Simulation summary

According to B3LYP-D4/C-PCM with no outer waters, the monocation [Ni(NCS)(H₂O)₅]⁺ in water solution (octahedral, triplet, ligand bound by 1 N; ligand, in any protonation state: thiocyanate) has a O-H bond length of the most positive H of 0.971 Å, a zero-point energy of 349.6 kJ/mol and a coordination number of Ni of 6.
According to r2SCAN+rVV10, the reaction C=C + HF → C(F)-CH of one molecule with one C=C bond in hydrogen-containing amorphous carbon (36 at.% H, cell formula C₉₆H₅₄) (at the bond with the lowest-energy activated complex found) (remark: barely checked against measurements; the glass is a bond-switching model; probably about 0.2 eV too low, to judge by coupled cluster on molecules) has an activation barrier (from the molecule's lowest state beside the bond) of 0.92 eV.
According to r2SCAN+rVV10//rev-vdW-DF2, CH₃C(CH₂)OH on Co/Si-terminated CoSi₂(110) (remark: the same calculation in rev-vdW-DF2 missed its lab check on binding energies) has a harmonic free energy of adsorption at 10 Pa (200 °C) of -0.11 eV, a harmonic free energy of adsorption at 10 Pa (300 °C) of 0.18 eV and a harmonic free energy of adsorption at 10 Pa (400 °C) of 0.47 eV.
At the r2SCAN on r2SCAN+rVV10 geometries level, a C atom (bonded to 2 C and N) of intact adsorbed aniline on dehydrated amorphous SiO₂ with strained, exposed Si sites and 1.4 free OH/nm² (at a coverage of 0.69/nm²) (remark: one small patch, and a learned potential made the glass; the surface is metastable, as it has a lower form) shows a Bader charge of C (ground state) of 0.19 e, a Bader charge of C (with the core hole, counting its charge) of -0.89 e and an adsorbate's gain of Bader electrons with the core hole (which overstates the charge transfer) of 0.10.